When an ultrathin sheet of Pb2SO is calculated with GGA-PBEsol, the electron affinity is 3.03 eV.
When an ultrathin sheet of SiSSe is calculated with GGA-PBE, the hole mass (harmonic mean over directions) is 0.419 m_e and the mean in-plane Young's modulus of the sheet is 95.67 N/m.
When neutral antisite Si on the Ge sublattice (Si_Ge) in ordered Ge0.1Si0.9 (space group No. 82) (simulation box of 40 atoms) is calculated with AM05, the calculated widest gap near the Fermi level is 0.494 eV and the calculated gap between filled and empty levels is 0.494 eV.
We ran r2SCAN+rVV10 on Ga substituting for Si (Ga_Si) (site 4 of 5) in ordered Ge0.5Si2.5N4 (space group No. 6) (with 20% gallium) and found that its net spin moment of the cell is 1 μB and its largest spin moment on one atom is 0.408 μB.
We ran BLYP on the (11-20) surface of InGaAs2 (space group P3m1) (8.3 Å film) and found that its calculated band gap is 1.29 eV. When Ga0.5In0.5As (alloy, F-43m) is measured, the band gap is 0.72 eV (polycrystal, 300 K, direct, n = 5e16 to 2.5e18 cm-3, photoconductivity).
We ran r²SCAN on L12 Cu3Au (space group No. 221) and found that its density of states within about 0.2 eV of the Fermi level is 0.287 states/eV per atom and its mean Fermi velocity is 9.060 10⁵ m/s.
When Mg3Cu2Ag3 intermetallic (space group No. 21) is calculated with DFT-LDA, the formation energy is -0.12 eV per atom.
When the (100) surface of GaSb (space group I-4m2) (10.9 Å film) is calculated with GGA-PBEsol, the work function is 4.44 eV. As measured, GaSb (F-43m) has a work function of 4 eV (single crystal, (100) face, p-type).
When Te substituting for Se (Te_Se) (site 1 of 3) in nevskite (bismuth monoselenide) (space group No. 164) (1 of 18 replaced) is calculated with PBE+D3(BJ), the lattice constant a is 4.225 Å, the lattice constant c is 22.75 Å, the mean distance from the doped site to its 3 nearest neighbours is 3.057 Å and the change in volume per atom is 0.939 %.
When a (11-20)-oriented ordered CdS0.2Se0.4Te0.4 surface (space group No. 160) (6.7 Å thick film) is calculated with PW91, the electron affinity is 3.99 eV.
We ran rev-vdW-DF2 on a neutral Se-on-Pt antisite in PtSeTe (space group P3m1) (27-atom cell) and found that its mean outward shift of the defect site's first shell of neighbours is 0.212 Å and its largest shift of a host atom is 0.354 Å.
When N substituting for O (site 1 of 2) in SnSiO4 (space group C2221) (1 in 16) is calculated with GGA-PBEsol (remark: doubtful: it includes the strain energy of another functional's geometry), the substitution energy is 4.92 eV.